DFT results

PET-OMat-S (machine-learned potential) predicts that Ga3Co4Ge [P4/mmm, No. 123] has an E_f of -0.21 eV atom⁻¹.
DFT (PBEsol) gives Rh3Cu2 [R-3m] an E_f of 0.04 eV atom⁻¹.
DFT (r2SCAN) predicts that Pb3S2Te [C2/c, No. 15] has an E_f of -0.58 eV atom⁻¹.
DFT (r2SCAN) predicts that Sr3Ru2S7 [I4/mmm] has an E_f of -1.17 eV atom⁻¹.
DFT (PBEsol) gives Al6PAs2Sb3 [Cm, No. 8] (remark: doubtful: it relaxed to a cell whose proportions differ from the given one's by over 8%) an E_f of -0.25 eV atom⁻¹.
DFT (PBEsol) predicts that ordered Al1.5Ga2.5C3 [Pm, No. 6] has an E_f of 0.28 eV atom⁻¹.
DFT (PBEsol) predicts that ZnBa2SeO6 [R-3m, No. 166] has an E_f of -1.92 eV atom⁻¹.
DFT (LDA) predicts that BiRh4P3S4 [P1, No. 1] (P1 atomic arrangement with 42% mixed pairs) (remark: doubtful: it includes the strain energy of another functional's geometry) has an E_f of -0.73 eV atom⁻¹.
DFT (r2SCAN) gives Zn3MgS2Se2 [R3m, No. 160] an E_f of -1.07 eV atom⁻¹.
AM05 gives SrO6Br2 [C2/c, No. 15] an E_f of -0.79 eV atom⁻¹.
PET-OMat-S (machine-learned potential) gives Ge2Si7C [Imm2, No. 44] an E_f of 0.20 eV atom⁻¹.
hybrid DFT (HSE06) predicts that Cs2ScCl5 [P4/mmm] has an E_f of -2.27 eV atom⁻¹.
AM05 predicts that Ga4LiNa3C4 [P-6m2, No. 187] (remark: doubtful: it includes the strain energy of another functional's geometry) has an E_f of 0.39 eV atom⁻¹.
DFT (LDA) gives AgTlO2 [R-3m] (remark: doubtful: it includes the strain energy of another functional's geometry) an E_f of -0.65 eV atom⁻¹.
r²SCAN+D3(BJ) gives C6H12Se2 [P-1, No. 2] an E_f of -0.10 eV atom⁻¹.
MACE-MPA-0 (machine-learned potential) gives RuScSr2O6 [C2/m, No. 12] an E_f of -2.62 eV atom⁻¹.